Calculated properties

HfPtPdCu [I-4m2] by PBEsol → N(E) within ~0.4 eV of EF 0.353 states/eV per atom
Ti4TaFe5 [P4/mmm] by EAM (force field) → elastic stiffness constant C44 93.01 GPa, Poisson's ratio (Voigt–Reuss–Hill average) 0.333, longitudinal wave speed cL in a polycrystal 5.341 km s⁻¹, shear sound speed (polycrystalline) 2.670 km s⁻¹, θD from the mean sound velocity 369.8 K
tetragonal As1 La1 O1 Rh1 [P4/nmm, tetragonal], (100) surface, 8.2-Å-thick slab by PBEsol+DMFT → calculated VBM–CBM gap 0.00 eV
cubic Ag1 Cu4 U1 [F4̄3m, cubic] by PBEsol+SOC (remark: not the ground state) → N(E) within ~0.4 eV of EF 1.149 states/eV per atom, largest on-site spin moment 1.116 μ_B, max. abs. orbital moment on a single atom 2.476 μ_B
tetragonal Nb5 Te4 [I4/m, tetragonal], I substitutional on Te, 1 out of 12 by HSE06 (remark: doubtful: the cells may differ in a second way, such as a distortion that only some of them made, so their differences needn't come from the stated change) → energy of substitution 1.05 eV
hexagonal ordered Sc₂CS₀.₅Se₀.₅ [P6̄m2, hexagonal], (112̄0) surface, 6.9-Å-thick slab by HSE06 → E_vac − E_VBM 4.62 eV
orthorhombic ordered Sn₀.₅Ge₀.₅O₂ [Pmmm, orthorhombic] by HISS → calculated largest Eg near the Fermi energy 3.893 eV, calculated ε(lowest unoccupied) − ε(highest occupied) 3.893 eV
Sn2S3Te [P1], Cl substituting for Te (site 1 of 2), 1 in 4 by rVV10 → energy of substitution -1.61 eV
tetragonal As1 La2 O2 Sb1 Zn2 [P4mm, tetragonal], Al substitutional on Zn, 1 out of 8 by r²SCAN+rVV10+SOC (remark: doubtful: it includes the strain energy of another functional's geometry) → energy of substitution 0.53 eV
La2Ir3RhSi4 [C222], As substituting for Si (next to 4 Ir and 1 Si), 1 in 12 by r2SCAN → N(E) within ~0.4 eV of EF 0.383 states/eV per atom
hexagonal Rh3 Si1 Y2 [P6₃/mmc, hexagonal], (101̄0) surface, 14.2-Å-thick slab by optB88-vdW → work function Φ 3.42 eV
orthorhombic Cr1 Ge2 [Pnma, orthorhombic], (001) surface, 4.1-Å-thick slab by HSE06 (remark: doubtful: it includes the strain energy of another functional's geometry) → surface energy σ 0.66 J/m^2
monoclinic Br1 Ca1 O1 [C2/m, monoclinic] by MACE-MPA-0+D3(BJ) (machine-learned potential) → B0 21 GPa
FeRhPdZn [F-43m], (110) surface, 6.3 Å film by HSE06 → work function Φ 4.38 eV
monoclinic H1 Na2 P1 Zn1 [P2₁/m, monoclinic], (010) surface, 9.9-Å-thick slab by HSE06 → film thickness measured between the outermost atomic centers 8.457 Å, shortest interatomic distance 1.678 Å
Sc2PAs [P4/mmm], neutral H interstitial, 32-atom cell by v2-sregTM → N(E) within ~0.4 eV of EF 0.151 states/eV per atom
tetragonal As1 Cu1 Hf1 Si1 [P4/nmm, tetragonal], (100) surface, 7.2-Å-thick slab by r²SCAN+SOC → N(E) within ~0.2 eV of EF 0.406 states/eV per atom
monoclinic As1 Se2 [C2/m, monoclinic] by HSE12s → calculated VBM–CBM gap 1.14 eV
monoclinic Al4 Cr1 Pt2 [C2/m, monoclinic], Si substitutional on Al (11-fold site), 1 out of 24 by r2SCAN (remark: doubtful: it includes the strain energy of another functional's geometry) → energy of substitution 1.09 eV
tetragonal ordered Ga₀.₅Al₀.₅Sb [P4̄m2, tetragonal] by optB88-vdW → calculated largest Eg near the Fermi energy 0.510 eV, calculated ε(lowest unoccupied) − ε(highest occupied) 0.510 eV
trigonal O1 Zr2 [P3̄m1, trigonal], (112̄0) surface, 6.5-Å-thick slab by LDA → N(E) within ~0.2 eV of EF 0.798 states/eV per atom
orthorhombic Hf1 Pt1 Sc1 [Pnma, orthorhombic], Fe substitutional on Pt, 1 out of 8 by r2SCAN → N(E) within ~0.4 eV of EF 0.705 states/eV per atom
cubic Ga1 Se1 [Fm3̄m, cubic] by HISS → calculated VBM–CBM gap 0.00 eV; vs experiment: Ga1 Se1 (phase not stated): band gap 2.0 eV (approximate value)
orthorhombic Nb1 Sb1 Zr1 [Fmmm, orthorhombic] by r2SCAN → B0 134 GPa